Crystal	Space group	Method	Result
KRbTe5	No. 8	r2SCAN+rVV10 shifted to the HSE06 gap	589 nm absorption coefficient due to k-conserving transitions 36 per μm
VPd6Cu	P4/mmm	r2SCAN+SOC	MAE density 0.079 MJ/m³; MAE 0.056 meV per magnetic atom
FeNi7Rh2	No. 2	r2SCAN+SOC	MAE density 0.55 MJ/m³; MAE 0.049 meV per magnetic atom; anisotropy field 1.4 T; magnetic hardness parameter 0.82; theoretical maximum energy product 203 kJ/m³
monocalcium aluminate	No. 4	r2SCAN	index of refraction (polarization at polar angle 22° from z, azimuth 180° from x) 1.663; index of refraction (polarization at polar angle 68° from z, azimuth 0° from x) 1.677